tetragonal FeCrTeO<sub>6</sub> [#102], start: r²SCAN / spin-polarised G0W0@r2SCAN / margin from the conduction edge up to the lowest empty d level by G0W0 from r2SCAN 0.00 eV
LiCrGe2O6 [C2/c], start: r²SCAN / spin-polarised G0W0@r2SCAN / margin from the conduction edge up to the lowest empty d level by G0W0 from r2SCAN 0.00 eV